orthorhombic tridymite (SiO$_2$) in C222$_1$, No. 20, uniaxial strain ∥ [001]: -3%, transverse dimensions constant
functional: mBJ
theoretical band gap: 9.06 eV
experiment: unstrained SiO2 (phase not stated): band gap = 9.1 eV (298 K)

Mo8CrW in P-1
functional: optB88-vdW
theoretical band gap: 0.00 eV

Au2AgPd3In2 in C222
functional: DFT (r2SCAN)
theoretical band gap: 0.00 eV

Al2BP2As in P3m1, +0.5% biaxial strain in the (0001) plane
functional: WC
theoretical band gap: 1.05 eV